Calculated properties

Formula & Symmetry & System & Method & Remark & Result \\
\hline
CsRbC2 & Pnma & neutral cesium vacancy, supercell of 32 atoms & DFT-LDA & - & net spin magnetic moment per cell 1 μ_B; largest local magnetic moment (spin contribution) 0.081 μ_B \\
Na2LiRhCl6 & R3 & neutral Rh-on-Na antisite (site 2 of 2), 30-atom cell & DFT (PBEsol) & doubtful: the moment doesn't fit the electron count, so bands are partly filled on this k-mesh & net spin magnetic moment per cell 1.022 μ_B; largest local magnetic moment (spin contribution) 0.406 μ_B \\
Ga3Al5P5As3 & Cm & silicon at the aluminum position (site 2 of 5), doped with 10% silicon & MS-B86bl & doubtful & net spin magnetic moment per cell 0.318 μ_B; largest local magnetic moment (spin contribution) 0.025 μ_B \\
triclinic CaGe2O5 & - & arsenic at the oxygen position (site 1 of 5), on 1 of 20 sublattice sites & r2SCAN meta-GGA & - & net spin magnetic moment per cell 1 μ_B; largest local magnetic moment (spin contribution) 0.357 μ_B \\
Co2Cu2Al3 & Cm & neutral aluminum-on-cobalt antisite defect (13-fold site), supercell of 35 atoms & r2SCAN meta-GGA & doubtful & net spin magnetic moment per cell 10.33 μ_B \\
LiF2H & R-3m & neutral lithium vacancy, supercell of 32 atoms & DFT-LDA & - & net spin magnetic moment per cell 1 μ_B; largest local magnetic moment (spin contribution) 0.103 μ_B \\
In6AlN7 & R3m & Ge substituting for N (site 5 of 7), 14.3% Ge & r2SCAN meta-GGA & doubtful & net spin magnetic moment per cell 0.156 μ_B; largest local magnetic moment (spin contribution) 0.070 μ_B \\
BaInVF6 & P3m1 & neutral vanadium interstitial, supercell of 27 atoms & r2SCAN meta-GGA & - & net spin magnetic moment per cell 11 μ_B; largest local magnetic moment (spin contribution) 2.229 μ_B \\
CaMn2I6 & P-31m & S substituting for I, 1 in 18 & r2SCAN+rVV10 & - & net spin magnetic moment per cell 29 μ_B; largest local magnetic moment (spin contribution) 4.634 μ_B \\
wolframite-type MgMoO4 & - & bismuth at the molybdenum position, on 1 of 4 sublattice sites & r2SCAN meta-GGA & - & net spin magnetic moment per cell 1 μ_B; largest local magnetic moment (spin contribution) 0.309 μ_B \\
KMnF3 & I4/mcm & iron at the manganese position, on 1 of 8 sublattice sites & r2SCAN meta-GGA & - & net spin magnetic moment per cell 1 μ_B; largest local magnetic moment (spin contribution) 4.381 μ_B \\
alpha-quartz SiO2 & - & lithium at the silicon position, doped with 16.7% lithium & HSE06 hybrid DFT & - & net spin magnetic moment per cell 3 μ_B; largest local magnetic moment (spin contribution) 0.652 μ_B \\